surface-bound CHNH on (10-11)-oriented hexagonal MoSi2 with silicon termination / r2SCAN+rVV10//rev-vdW-DF2 (remark: the same calculation in rev-vdW-DF2 missed its lab check) / E_form (ref. CH4(g), NH3(g), H2(g)): 0.81 eV